Calculated properties

ZrW2VSi4 (Pm); SevenNet-l3i5 (machine-learned potential) (remark: without LO-TO splitting); top optical phonon 448 cm⁻¹
CSiO4 (Cmmm, orthorhombic); DFT-PBE (remark: without LO-TO splitting); top optical phonon 991 cm⁻¹